Calculated properties

r2SCAN+SOC run on MnCoS2 in P-4m2 finished: density of states within about 0.2 eV of the Fermi energy = 0.581 states/eV per atom
LDA (VWN) run on SrLa in P-3m1 finished: density of states within about 0.2 eV of the Fermi energy = 1.553 states/eV per atom
WC run on Heusler NbRu2Al finished: density of states within about 0.2 eV of the Fermi energy = 0.081 states/eV per atom
HSE06 hybrid DFT run on SrPtSb-type BaPtAs finished: density of states within about 0.2 eV of the Fermi energy = 0.447 states/eV per atom, Fermi velocity averaged over the Fermi surface = 6.248 10⁵ m/s
HISS run on Sr-Ir-Au compound Sr4IrAu in P4/mmm finished: density of states within about 0.2 eV of the Fermi energy = 0.220 states/eV per atom
r2SCAN meta-GGA run on TaNbCN in P-3m1 finished: density of states within about 0.2 eV of the Fermi energy = 0.488 states/eV per atom
HISS+SOC run on Sr-Ca-Pt-Mg compound SrCaPt2Mg in Imm2, lattice parameters set to SrCaPt2Ga values finished: density of states within about 0.2 eV of the Fermi energy = 0.329 states/eV per atom
MS-B86bl run on Zr2TiZn in P42/mmc, on the lattice of Zr2TiAu finished: density of states within about 0.2 eV of the Fermi energy = 1.015 states/eV per atom